First-principles data

Q: What does DFT-r2SCAN give for monoclinic PtLa₂Ge₆ [Cm]?
A: The total magnetic moment per atom is 0.00 Bohr magnetons per atom.

Q: What does DFT-PBE give for tetragonal Cu₃Zr₂Sc₂Ce₃ [P4/mmm]?
A: The total magnetic moment per atom is 0.00 Bohr magnetons per atom.

Q: What does DFT-PBE give for monoclinic Li₇CuO₁₁ [Cm]?
A: The total magnetic moment per atom is 0.16 Bohr magnetons per atom.

Q: What does r²SCAN+rVV10 give for hexagonal CuKS [P6₃/mmc]?
A: The total magnetic moment per atom is 0.00 Bohr magnetons per atom.